Computed values

Formula; Space group; Theory; Width of hyperbolic range [eV]; Mean interband ε2 from 800 to 2500 nm
Ca2Rh4Sn3Ge; P-4m2; r2SCAN; 0.00; 41
Sc3Ni2Ga7; Cmmm; r2SCAN; 0.00; 37